DFT results

crystal  symmetry  functional  mean atomic volume [Å³ per atom]
Hf3TaSiGe  Aem2, no. 39  DFT (r2SCAN)  18.1
Hf4AlP  P4/mcc, no. 124  PET-OMAD-S (machine-learned potential)  18.5
Ba3Cu6SiGe2  C2/m, no. 12  DFT-PBEsol  21.1
TiRhCoZn  F-43m, no. 216  DFT (r2SCAN)  12.9
KSnH  P21/m  DFT (r2SCAN)  27.7
Ti13Ni2  P-1  EAM (force field)  16.9
PtCu3  P6_3/mmc, no. 194  MACE-MPA-0 (machine-learned potential)  13.0
PbSnS2  P2_1/c, no. 14  r²SCAN+rVV10  25.4